Calculated properties

BaMgPd2Cd2 in P-3m1, #164 by AM05 → volume 24 Å³ per atom